DFT results

PBEsol on HSE06 geometries predicts that a vacancy–S defect pair (Va$_{Ga}$–S$_{As}$) in zincblende GaAs (charge -1, spin 1/2, about Cs symmetry, nucleus: Ga with 4 As at 2.44 to 2.47 Å, 2.44 Å from the atom with the most spin, mean of 2 alike) (remark: the isotropic part lacks core polarization) has an isotropic hf interaction constant a of ⁶⁹Ga of -12.0 MHz and a ⁶⁹Ga anisotropic hyperfine parameter b (A∥ = a + 2b) of 1.73 MHz.

r2SCAN+rVV10 gives the initially clean α-MoO$_{3}$(010) surface after adsorption of 5.4 HBr molecules per nm² (1.29 nm² surface cell) (remark: a rebuilt layer, which a real surface needn't reach; the slab may be too thin) a back bonds broken per computational cell of 7.

DFT (r2SCAN) predicts that In on Si's site near the interface of Si3N4 on Si(001) (3.9 Å into the Si from interface 1) (remark: one site in one model; one charge is only metastable; the same calculation in HSE06 missed its lab check) has a (+1/0) charge transition level above the Si VBM of -0.02 eV.

r2SCAN with semicore states predicts that an O atom (bonded to 3 In and 1 Zn at 2.00 to 2.23 Å) in amorphous In-Ga-Zn oxide (In:Ga:Zn = 5:1:6) (defect-free, quenched sample 7) (remark: such values missed their lab check; a learned potential made the glass) has an oxygen-17 quadrupolar coupling C_Q of 2.13 MHz.